According to hybrid DFT (HSE06), oxygen vacancy with 2 incorporated fluorine atoms near the interface of amorphous HfO2 on amorphous InGa3Zn2O8 (2.5 Å into the amorphous InGa3Zn2O8 from interface 1) (remark: one site in one model; includes a wider rearrangement of the stack; a lower structure may be missing; not checked against measurements) has a binding energy (positive if bound) relative to 2 separate atoms of interstitial F 5.4 Å into the amorphous InGa3Zn2O8 (Fermi level at the VBM of amorphous InGa3Zn2O8) of 2.10 eV and a binding energy (positive if bound) relative to 2 separate atoms of interstitial F 5.4 Å into the amorphous InGa3Zn2O8 (Fermi level at mid-gap of amorphous InGa3Zn2O8) of 2.10 eV.